Calculated properties

formula; symmetry; system; theory; remark; result; experiment
BaPbSn2O6; Amm2; +0.5% biaxial strain in the (001) plane; PBE+D3(BJ); -; hole mass (harmonic mean over directions) 1.446 m_e; -
SnSi3O8; C2; -1% biaxial strain in the (001) plane; PET-OMat-S (machine-learned potential); -; volume 16.0 Å³/atom; -
Mn2P2S3Te3; -; nanosheet, +2% biaxial strain in its plane; PBEsol; -; net moment 0.86 μB/atom; -
InSbSe3; No. 160; -; PBE+D3(BJ); -; energy of formation -0.39 eV/atom; -
GaP; F-43m; on the lattice of GaAs; PBE+D3(BJ); doubtful; static permittivity 15.4; unstrained GaP (zincblende, F-43m): static permittivity 11.1 (300 K)
Cu4PdNiSn2; No. 25; -1% biaxial strain in the (001) plane; MACE-MPA-0 (machine-learned potential); -; "energy relative to the unstrained cell 1.647 meV/atom; mean in-plane stress, positive in tension -1.841 GPa"; -
SiSbAsO7; P63; at 10 GPa; PBE; -; change in volume -12.21 %; -
SrSbP; No. 129; +0.8% biaxial strain in the (001) plane; PBE+D3; doubtful: the k-mesh, or the interpolation on it, may be too coarse; density of states within about 0.2 eV of the Fermi level 0.101 states/eV per atom; -
ordered InP0.2As0.8; No. 8; -; r2SCAN; doubtful: the gap is so narrow that the bands may be inverted; mean electron mass 0.02 m_e; -
Ti3MoAl8; No. 38; +1.5% uniaxial strain along [100]; MACE-MPA-0 (machine-learned potential); -; "energy relative to the unstrained cell 1.031 meV/atom; uniaxial stress, positive in tension 1.436 GPa"; -
InGa3Se4; P3m1; -; PBE+D3(BJ); -; mean electron mass 0.09 m_e; -
ordered W0.5Mo0.5O3; No. 26; -; rev-vdW-DF2; -; calculated smallest direct gap 2.298 eV; -
BiAuNiSn; No. 156; -; PET-OMat-S (machine-learned potential); -; volume 21.6 Å³/atom; -
InAlO3; R3m; -; r2SCAN; -; "density 6.082 g/cm³; mean distance to the nearest neighbour 1.903 Å; lattice constant a 5.188 Å; lattice constant c 6.668 Å"; -
MoGeSi; No. 107; +3% uniaxial strain along [110]; PBE; -; "lattice constant a 3.323 Å; lattice constant c 8.046 Å; density 7.356 g/cm³; mean distance to the nearest neighbour 2.626 Å; shortest distance from Mo to its first shell of neighbours 2.636 Å; longest distance from Mo to its first shell of neighbours 2.755 Å"; -
HfSiO4; No. 5; -; HSE06@PBE; -; calculated smallest direct gap 6.221 eV; -
Co2PF; No. 166; at 6 GPa; PBE; -; calculated band gap 0.00 eV; -
SrSnO3; No. 127; -; HSE06@PBE; -; calculated band gap 2.84 eV; SrSnO3 (Pnma): band gap 3.93 eV
B4N3Sb; No. 156; -; LDA; doubtful: it includes the strain energy of another functional's geometry; energy of formation -0.45 eV/atom; -
GeBi2SeTe3; No. 44; -; PET-OMat-S (machine-learned potential); -; lowest optical phonon at the zone centre (negative if imaginary) -67.54 cm⁻¹; -
rock-salt LaAs; Fm-3m; -; PBE+D3(BJ); without LO-TO splitting; top optical phonon 131 cm-1; -
MoSiAs; No. 129; -; PBE; -; "elastic constant C33 265.9 GPa; elastic constant C44 87.24 GPa; Poisson's ratio (Hill average) 0.274; longitudinal speed of sound in a polycrystal 6.200 km/s; transverse speed of sound in a polycrystal 3.458 km/s; elastic Debye temperature 459.1 K"; -
AgInCl4; No. 12; +1.5% biaxial strain in the (100) plane; PBE+D3(BJ); -; "lattice constant a 11.70 Å; lattice constant b 3.876 Å; lattice constant c 6.917 Å; density 3.951 g/cm³; mean distance to the nearest neighbour 2.569 Å; shortest distance from In to its first shell of neighbours 2.482 Å"; -
B1 YAs; -; -; PBEsol; -; "Poisson's ratio (Hill average) 0.232; longitudinal speed of sound in a polycrystal 5.201 km/s; transverse speed of sound in a polycrystal 3.072 km/s; elastic Debye temperature 352.4 K"; -
NbPtS4; -; nanosheet, +1.2% biaxial strain in its plane; GFN1-xTB (tight binding); -; "energy relative to the unstrained cell 1.676 meV/atom; mean in-plane stress, positive in tension 0.674 N/m"; -
ordered Si1.5Ge0.5C; No. 156; at 1.5 GPa; rev-vdW-DF2; -; volume 13.7 Å³/atom; -
ordered In0.5Ga0.5Te; No. 186; -; r2SCAN+rVV10; -; volume 33.1 Å³/atom; -
ordered Hf0.5Ti0.5Si; No. 11; -; SCAN; -; density of states within about 0.2 eV of the Fermi level 0.244 states/eV per atom; -
MnNi4; I4/mmm; -; PBEsol; -; net moment 1.12 μB/atom; Ni0.8Mn0.2 (alloy): saturation moment per atom 0.43 μB (96 K, at elevated temperature, not extrapolated to 0 K, magnetization)
Fe2Co3Ni3; No. 47; +4.5% biaxial strain in the (001) plane; CHGNet 0.3.0 (machine-learned potential); -; volume 11.2 Å³/atom; -
GeBiSbTe4; -; sheet, -1.5% uniaxial strain along a shortest lattice vector; LDA; doubtful; electron affinity 4.11 eV; -
corundum-type Ti2O3; R-3c; -; LDA; doubtful; density of states within about 0.2 eV of the Fermi level 0.399 states/eV per atom; -